First-principles data

crystal & space group & functional & relative change in magnetic moment per unit volumetric strain, (dM/M)/(dV/V) & bulk modulus (K) [GPa] \\
\hline
Sr2AlZrS5 & Cmc21 & r2SCAN meta-GGA & 1.99 & 51.8 \\
La6AgIn2 & P-62m & r2SCAN meta-GGA & 2.53 & 34.7 \\